Computed values

Task: estimate the SCAN result for PbSiGe2 (space group P-4m2) (fixed SnSiGe2 cell) (remark: doubtful).
Answer: electronic density of states near the Fermi level (within about 0.2 eV) 0.065 states/eV per atom

Task: estimate the r2SCAN result for TiScO3 (space group R-3c).
Answer: electronic density of states near the Fermi level (within about 0.2 eV) 0.247 states/eV per atom, spin polarization near the Fermi level 98.62 % and largest on-site spin moment 0.781 μB